- Sc4AuCuAgCd [R-3m, rhombohedral], 2 + 2 superlattice: SevenNet-0 (machine-learned potential) elastic stiffness c44 10.80 GPa, VRH Poisson's ratio 0.435, longitudinal acoustic velocity (polycrystalline average) 3.724 km s⁻¹, S-wave velocity of the polycrystalline material 1.263 km s⁻¹, Debye temperature Θ_D from the average sound velocity 157.6 K
- Ti2W2C3 [C2/m]: OFR2 density of states N(E) averaged over approximately E_F ± 0.4 eV 0.347 states/eV per atom
- YGaGe2 [P4/mmm]: DFT-LDA density of states N(E) averaged over approximately E_F ± 0.4 eV 0.386 states/eV per atom
- half-Heusler TmPtSb: MACE-MPA-0 (machine-learned potential) V/N 23.3 A^3/atom